{"compound": "substitutional nitrogen impurity (N_O) in low-density (5.53 g cm⁻³) amorphous InGaZnO4", "system": "at an O site originally bonded to Zn at 2.07 Å, In at 2.09 Å, In at 2.15 Å, Zn at 2.17 Å", "method": "HSE06 (relaxed in HSE06)", "remark": "a learned potential made the glass; not checked against measurements, and a related check on crystals missed; one site in one model", "effective correlation energy U [eV]": 0.78}
{"compound": "the first intermediate in the aqueous cleavage of the Si-Si bond of SiH(NH2)2-SiH3 (a cluster model of silicon-rich nitride) by HF2⁻", "system": "3 further explicit waters, etchant at 1 mol/L, associative path; at this point: adduct", "method": "B3LYP-D4/C-PCM", "Si-Si distance (bond to the leaving group) [Å]": 2.359, "Si-F distance (new bond) [Å]": 1.741, "angle between the new bond and the bond to the leaving group [degrees]": 91}
{"compound": "reaction dmpd* + O* → CH3C(CH)CHC(CH2)CH3* + OH* on Ru(10-15)", "system": "dmpd: 2,4-dimethylpentadienyl", "method": "harmonic transition-state theory on r2SCAN+rVV10//rev-vdW-DF2", "remark": "the same calculation in rev-vdW-DF2 missed its lab check on barriers", "log10 of the forward rate constant in s⁻¹ (200 °C, per site at unit coverages)": -6.8, "log10 of the forward rate constant in s⁻¹ (300 °C, per site at unit coverages)": -3.3, "log10 of the forward rate constant in s⁻¹ (400 °C, per site at unit coverages)": -0.7, "log10 of the backward rate constant in s⁻¹ (300 °C, per site at unit coverages)": 1.9}
{"compound": "Mo(NtBu)2(NMe2)2 adsorbed on bare Cu(111)", "system": "coverage 0.67 per nm², intact", "method": "r2SCAN+rVV10", "net Bader charge on the adsorbate [e]": -0.10, "work function change on adsorption [eV]": -1.73}
{"compound": "beta-N4Si3", "system": "Hg incorporated on the Si sublattice, net spin 1 μB at charge -1 and 0 μB at charge -2", "method": "r2SCAN", "mass-weighted displacement ΔQ between the charge states (-1/-2) [amu^½ Å]": 0.76, "largest displacement of an atom between the charge states (-1/-2) [Å]": 0.07}
{"compound": "MnP-type NiSi", "system": "migration of the W_Ni–V_Ni pair, path: the lowest for long-range travel along one line", "method": "RPBE", "remark": "not checked against measurements", "migration barrier [eV]": 2.02}
{"compound": "rearranged configuration of F-bearing a-SiO2 after HF adsorption at 0.7 molecules/nm²", "system": "1.45 nm² cell", "method": "r2SCAN+rVV10", "remark": "a rebuilt layer, which a real surface needn't reach; from a provisional projection; one patch of a glass that a learned potential made", "mean ICOHP of the intact back bonds to O before the modification (surface Si bonded to 1 F of the added atoms) [eV]": -8.90, "mean ICOHP of the intact back bonds to O after the modification (surface Si bonded to 1 F of the added atoms) [eV]": -9.20}
{"compound": "Si", "system": "Sn on a lattice site neighboring interstitial Si, net spin 0 μB at charge +2 and 1 μB at charge +1", "method": "HSE06", "remark": "one charge is never the lowest (negative U); such values missed their lab check", "relaxation energy (charge +2, from the geometry of charge +1) [eV]": 0.29, "Huang Rhys factor (charge +2, from the geometry of charge +1)": 15, "effective phonon energy (charge +2, along the +2/+1 configuration coordinate) [meV]": 20, "effective phonon energy (charge +1, along the +2/+1 configuration coordinate) [meV]": 18, "emission width at 0 K (hole capture at charge +1) [eV]": 0.19}
{"compound": "Mo", "space_group": "Im-3m", "system": "surface step with line direction [001] on the (110) plane, unreconstructed, one layer high, from the vicinal (210) surface with terraces 6.6 Å wide", "method": "LDA on rescaled PBEsol geometries", "remark": "the same calculation in r2SCAN+rVV10 missed its lab check", "step formation energy per period [meV]": 700, "step formation energy per length [meV/Å]": 224.8}
{"compound": "amorphous HfO2 with 6.7 OH/nm²", "system": "reaction [C5H9O2]* + HfCp(NMe2)3 → NMe2* + [C5H9O2]Hf(C5H5)(NMe2)2* (HfCp(NMe2)3 = (cyclopentadienyl)tris(dimethylamido)hafnium) at a full inhibitor layer of pivalic acid (bound by tBuCOOH + OH* → C5H9O2* + H2O; 3.3 per nm²), less one molecule per cell,, 1.19 nm² cell, gas at 10 Pa", "method": "transition-state theory on optB88-vdW//r2SCAN+rVV10", "remark": "not checked against measurements; a product has no bond to the surface, and might desorb; an unconfirmed saddle; one patch of a glass that a learned potential made; with estimated vibrations", "log10 of the reverse rate constant in s⁻¹ (250 °C)": -4.6}
{"compound": "amorphous Al2O3 with 7.2 OH per nm²", "system": "HfI4 adsorbed, 1.11 nm² cell", "method": "transition-state theory on optB88-vdW//r2SCAN+rVV10", "remark": "not checked against measurements; includes a surface proton's move; one patch of a glass that a learned potential made; the slab has a lower form", "Arrhenius activation energy of molecular desorption (250 °C) [eV]": 2.06, "log10 of the rate constant of molecular desorption in s⁻¹ (150 °C)": -5.8, "log10 of the rate constant of molecular desorption in s⁻¹ (250 °C)": -1.1, "log10 of the rate constant of molecular desorption in s⁻¹ (350 °C)": 2.1, "log10 of the rate constant of molecular desorption in s⁻¹ (450 °C)": 4.4}
{"compound": "amorphous Ta2O5 network", "system": "one He atom, at one cell's lowest site, centred 2.55 Å from the nearest atom of the undisturbed glass, closest contact He to O 2.59 Å", "method": "r2SCAN on r2SCAN+rVV10 geometries", "remark": "not checked against measurements; a learned potential made the glass", "solution energy (from the free gas, negative if bound) [eV]": 0.06}
{"compound": "polar orthorhombic (Pca21) ZrO2 with Dy on 6.25% of the cation sites and compensating vacancies on 1.56% of the O sites", "system": "stress-free, one quasi-random Zr30Dy2O63 cell, uniform polarization reversal with oxygen crossing the cation planes, through Pbcm", "method": "LDA", "remark": "not checked against measurements", "switching barrier [meV per formula unit]": 132.8, "energy of the reversed state relative to the start, with the dopants left in place [meV per formula unit]": 2.3, "spontaneous polarization (half the charge switched along c) [μC/cm²]": 66.6}
{"compound": "gas-phase reaction CHCCHCHCHO → CHCCHCHCO + H", "method": "a collision-limit estimate on r2SCAN-D4//PBE0-D3(BJ) with Lindemann falloff", "remark": "not checked against measurements", "log10 of an upper bound on the rate constant in s⁻¹ (300 °C, in 100 Pa of N2)": -11.8}